Simulation summary

Bi5Au3Sb(10-10) (#157), 11.7 Å thick
functional: HSE06
WF: 4.1 eV

AlCu2Hf(10-10) (#194), 10.8 Å thick
functional: r²SCAN+SOC
average DOS within approximately ±0.2 eV of the Fermi level: 0.456 states/eV per atom

PrAlH6 (R-3m), (11-20) surface, 15.7 Å film
functional: MACE-MPA-0 (machine-learned potential)
surface formation energy: 0.4 J m-2

YSbS3(010) (#11), 10.1 Å thick
functional: HISS
IP: 5.6 eV

Sc4Mg5 (#139), neutral magnesium vacancy (next to 6 Mg and 6 Sc), Sc-rich limit, 27-atom supercell
functional: r2SCAN
E_f: 1.5 eV

AgPt2Mg6(10-10) (#164), 15.9 Å thick
functional: r2SCAN
average DOS within approximately ±0.2 eV of the Fermi level: 0.323 states/eV per atom

InSb5Se4Te5, freestanding sheet
functional: HSE06
remark: doubtful
electron affinity (EA): 4.4 eV

PtRh3 (#139)
functional: r²SCAN+D3(BJ)
average DOS within approximately ±0.4 eV of the Fermi level: 1.427 states/eV per atom

Al3NiSc3Si2(10-10) (#189), 17.0 Å thick
functional: PBEsol
surface formation energy: 1.5 J m-2

Pb3S2Se (P4/mmm), Al substituting for Pb (next to 5 S and 1 Se), 1 in 12
functional: r2SCAN
average nearest-neighbor distance at the 6-coordinate dopant site: 2.795 Å

Au2RhSc (#123), neutral scandium vacancy, 32-atom simulation cell
functional: r2SCAN
average DOS within approximately ±0.4 eV of the Fermi level: 0.347 states/eV per atom

Mg3Pd4Sb (R-3m), As substituting for Sb, 1 in 4
functional: r2SCAN
a: 4.507 Å
c-axis length: 22.09 Å
average nearest-neighbor distance at the 8-coordinate dopant site: 2.706 Å
lattice volume change on a per-atom basis: -1.129 %

Ge5Si3 (#38), neutral silicon self-interstitial, Ge-rich limit, 48-atom supercell
functional: r2SCAN
E_f: 4.0 eV

Mn4MoTi (#216), neutral antisite manganese on the titanium sublattice, 24-atom cell, chemical potentials of the pure elements
functional: PBEsol
E_f: 0.9 eV

Ba2Rh2Zn (R-3m), (11-20) surface, 8.9 Å film
functional: r2SCAN
surface formation energy: 0.6 J m-2

HfNb2WN2 (P4mm), neutral Hf vacancy, 24-atom cell
functional: r2SCAN
average DOS within approximately ±0.4 eV of the Fermi level: 0.578 states/eV per atom